The reaction Ga(py)* + 3 F* → Ga vacancy + GaF3(py)(g) (py = pyridine) at a top Ga atom (originally bonded to 3 F and 2 O) on (010) surface of fluorinated β-Ga2O3, 11.6 F atoms/nm² (A = 1.37 nm² per surface cell) was studied in rev-vdW-DF2//r2SCAN+rVV10 (remark: not checked against measurements; the surface is metastable, as it has a lower form), where its desorption energy of the volatile etch product equals 4.24 eV.
Within ωB97M-V//r2SCAN+rVV10, the reaction Hf(C2H5)2* + 2 F* → Hf vacancy + HfF2(C2H5)2(g) at a top Hf atom (originally bonded to 5 F and 1 O) on am-HfO2 with 6.7 F per nm² of surface (A = 1.19 nm² per surface cell) (remark: not checked against measurements; a state may be metastable; one patch of a glass that a learned potential made; the surface is metastable, as it has a lower form) is found to have a desorption energy of the volatile etch product of 4.30 eV.
The reaction Zr(CH3)3* + F* → Zr vacancy + ZrF(CH3)3(g) at a top Zr atom (originally bonded to already come out onto the surface, 6.4 Å from its site, and has 6 F) on fluorinated monoclinic ZrO2(-111), with 18.0 F per nm² (in a rebuilt form of the surface, 1.33 nm² cell) was studied in ωB97M-V//r2SCAN+rVV10 (remark: not checked against measurements; the surface has many rebuilt forms, and lower ones may exist; the surface is metastable, as it has a lower form), where its desorption energy of the volatile etch product equals 2.13 eV.
The reaction In(hfac)3* → In vacancy + In(hfac)3(g) at a top In atom (originally bonded to 3 O and 3 F) on fluorinated bixbyite In2O3(111), with 3.4 F per nm² (1.78 nm² cell) was studied in RPBE//r2SCAN+rVV10 (remark: not checked against measurements; a state may be metastable), where its desorption energy of the volatile etch product equals -1.25 eV.
The reaction AlI2* + F* → Al vacancy + AlFI2(g) at a top Al atom (originally bonded to 3 O and 3 F) on (0001) surface of fluorinated α-Al2O3, 15.3 F atoms/nm² (A = 1.37 nm² per surface cell) was studied in RPBE//r2SCAN+rVV10 (remark: not checked against measurements), where its desorption energy of the volatile etch product equals -0.01 eV.
Within ωB97M-V//r2SCAN+rVV10, the reaction Hf(NMe2)3* + F* → Hf vacancy + HfF(NMe2)3(g) at a top Hf atom (originally bonded to 6 F) on HfF4(100) (1.52 nm² cell) (remark: not checked against measurements; a state may be metastable) is found to have a desorption energy of the volatile etch product of 3.47 eV.
The reaction ZnI2* → Zn vacancy + ZnI2(g) at a top Zn atom (originally bonded to 4 F and 1 O) on fluorinated wurtzite ZnO (10-10) surface with an F coverage of 11.9 nm⁻² (A = 1.34 nm² per surface cell) was studied in rev-vdW-DF2//r2SCAN+rVV10 (remark: not checked against measurements; a state may be metastable; the surface is metastable, as it has a lower form), where its desorption energy of the volatile etch product equals 1.91 eV.
Within HSE06-D3(BJ)//r2SCAN+rVV10, the reaction Al(acac)* + 2 F* → Al vacancy + AlF2(acac)(g) at a top Al atom (originally bonded to 5 F) on α-AlF3(01-12) at its fivefold site (1.92 nm² cell) (remark: not checked against measurements) is found to have a desorption energy of the volatile etch product of 5.24 eV.
The reaction Ag(CF3COO)* → Ag vacancy + Ag(CF3COO)(g) at a top Ag atom (originally bonded to 4 Cl) on AgCl (100) surface (A = 1.81 nm² per surface cell) was studied in ωB97M-V//r2SCAN+rVV10 (remark: not checked against measurements; the whole slab distorted, so it may not be the real surface), where its desorption energy of the volatile etch product equals 2.73 eV.
The reaction Ga(hfac)* + 2 F* → Ga vacancy + GaF2(hfac)(g) at a top Ga atom (originally bonded to 5 F) on fivefold site of GaF3(01-12) (A = 2.01 nm² per surface cell) was studied in ωB97M-V//r2SCAN+rVV10 (remark: not checked against measurements), where its desorption energy of the volatile etch product equals 4.72 eV.
The reaction Sn(HCOO)4* + 4 H* (on O) → Sn vacancy holding 4 H + Sn(HCOO)4(g) at a top Sn atom (originally bonded to 5 O) on clean rutile SnO2(110) surface (A = 1.29 nm² per surface cell) was studied in rev-vdW-DF2//r2SCAN+rVV10 (remark: not checked against measurements; a state may be metastable; sensitive to the slab's thickness; the last uptake includes an O atom's return to its site), where its desorption energy of the volatile etch product equals 2.72 eV.
Within ωB97M-V//r2SCAN+rVV10, the reaction Y(PMe3)* + 3 F* → Y vacancy + YF3(PMe3)(g) at a top Y atom (originally bonded to 8 F) on YF3 (010) surface (A = 1.66 nm² per surface cell) (remark: not checked against measurements) is found to have a desorption energy of the volatile etch product of 6.52 eV.
Within ωB97M-V//r2SCAN+rVV10, the reaction Hf(CH3)2* + 2 F* → Hf vacancy + HfF2(CH3)2(g) at a top Hf atom (originally bonded to 6 F) on a-HfOF2 (A = 1.39 nm² per surface cell) (remark: not checked against measurements; one site of one small amorphous model) is found to have a desorption energy of the volatile etch product of 2.80 eV.
Within RPBE//r2SCAN+rVV10, the reaction Ru(CO)5* → Ru(CO)5(g) at the added Ru atom (originally bonded to 3 Ru) on adatom on Ru(0001) (A = 1.57 nm² per surface cell) (remark: not checked against measurements; a state may be metastable; its electronic state is in doubt) is found to have a desorption energy of the volatile etch product of 0.95 eV.
Within RPBE//r2SCAN+rVV10, the reaction ZrBr* + 3 F* → Zr vacancy + ZrF3Br(g) at a top Zr atom (originally bonded to 6 F) on β-ZrF4 (100) surface (A = 1.54 nm² per surface cell) (remark: not checked against measurements) is found to have a desorption energy of the volatile etch product of 0.46 eV.
The reaction Mg(hfac)* + F* → Mg vacancy + MgF(hfac)(g) at a top Mg atom (originally bonded to 5 F) on MgF2(110) (1.58 nm² cell) was studied in r2SCAN+rVV10 (remark: not checked against measurements), where its desorption energy of the volatile etch product equals 5.98 eV.
Within RPBE//r2SCAN+rVV10, the reaction Sc(acac)3* → Sc vacancy + Sc(acac)3(g) at a top Sc atom (originally bonded to 6 F) on ScF3(100) at its sixfold site (1.62 nm² cell) (remark: not checked against measurements; a state may be metastable; crowded by its periodic images; includes a rearrangement of the surface; the vacancy's form may be peculiar to r2SCAN+rVV10) is found to have a desorption energy of the volatile etch product of 0.09 eV.
The reaction Al(HCOO)* + 2 F* → Al vacancy + AlF2(HCOO)(g) at a top Al atom (originally bonded to 4 F and 2 O) on a-AlOF (reconstructed surface, 1.39 nm² cell) was studied in r2SCAN+rVV10 (remark: not checked against measurements; one site of one small amorphous model), where its desorption energy of the volatile etch product equals 6.01 eV.
Within HSE06-D3(BJ)//r2SCAN+rVV10, the reaction Zn(HCOO)* + F* → Zn vacancy + ZnF(HCOO)(g) at a top Zn atom (originally bonded to 5 F) on ZnF2(110) (1.65 nm² cell) (remark: not checked against measurements) is found to have a desorption energy of the volatile etch product of 3.95 eV.
The reaction Y(CH3)3* → Y vacancy + Y(CH3)3(g) at a top Y atom (originally bonded to 3 O and 3 F) on fluorinated bixbyite Y2O3(111), with 3.1 F per nm² (1.94 nm² cell) was studied in HSE06-D3(BJ)//r2SCAN+rVV10 (remark: not checked against measurements; a state may be metastable), where its desorption energy of the volatile etch product equals 7.78 eV.
The reaction Ni(OH)2* → Ni vacancy + Ni(OH)2(g) at a top Ni atom (originally bonded to 5 Cl) on NiCl2 (10-14) surface (A = 1.44 nm² per surface cell) was studied in RPBE//r2SCAN+rVV10 (remark: not checked against measurements), where its desorption energy of the volatile etch product equals 2.20 eV.
The reaction Mg(CH3)* + Cl* → Mg vacancy + MgCl(CH3)(g) at a top Mg atom (originally bonded to 5 Cl) on MgCl2 (10-14) surface (A = 1.56 nm² per surface cell) was studied in HSE06-D3(BJ)//r2SCAN+rVV10 (remark: not checked against measurements), where its desorption energy of the volatile etch product equals 2.84 eV.
Within r2SCAN+rVV10, the reaction CoI* + Cl* → Co vacancy + CoClI(g) at a top Co atom (originally bonded to 5 Cl) on CoCl2 (10-14) surface (A = 1.49 nm² per surface cell) (remark: not checked against measurements) is found to have a desorption energy of the volatile etch product of 2.81 eV.
Within r2SCAN+rVV10, the reaction Ni(OCH3)2* + 2 H* (on O) → Ni vacancy holding 2 H + Ni(OCH3)2(g) at a top Ni atom (originally bonded to 5 O) on (100)-oriented NiO with a clean surface (A = 1.38 nm² per surface cell) (remark: not checked against measurements; another spin state is close in energy) is found to have a desorption energy of the volatile etch product of 3.11 eV.
Within r2SCAN+rVV10, the reaction HfCl* + 3 F* → Hf vacancy + HfF3Cl(g) at a top Hf atom (originally bonded to 6 F) on HfF4(100) (1.52 nm² cell) (remark: not checked against measurements) is found to have a desorption energy of the volatile etch product of 3.59 eV.